Simulation summary

According to r2SCAN+rVV10, a surface Mo atom (bonded to 10 Mo, and to Hf of the adsorbate; level with the adsorbate-free surface's top heavy atom) beside the adsorbed product of the step Hf(NMe2)4 → Hf(NMe2)3* + NMe2* on clean Mo(110) surface (θ = 0.89 nm⁻²) (remark: the product may have lower forms) has a length of the shortest molybdenum–molybdenum bond of 2.65 Å, a Mo-Mo bond length (max) of 3.19 Å and a surface–adsorbate Mo–Hf bond length of 2.82 Å.